First-principles data

At the r2SCAN meta-GGA level, an antimony-on-germanium substitution in Ge$_2$Se$_3$SnY$_6$ [P-1, No. 2] (1 in 6) shows a lattice constant a of 4.182 Å, a lattice constant b of 8.414 Å, a lattice constant c of 9.387 Å, a mean distance from the doped site to its 6 nearest neighbours of 3.016 Å and a change in volume per atom of 0.901 %.